Computed values

PBEsol run on S substitution for Ir at the coincidence-lattice interface between IrAl(110) and O-terminated α-quartz SiO₂(0001), one solute atom per 1.27 nm², matched at 10:6 surface cells, rotated by 0°, SiO2 strained by 1.4% and -0.6% (remark: not checked against measurements; an idealized interface, with no sites tried inside the SiO2; the partner has distorted; the solute relaxes over 1 Å off that site) finished: energy of the solute at its most stable segregation site minus that on a substitutional site in bulk IrAl = -4.04 eV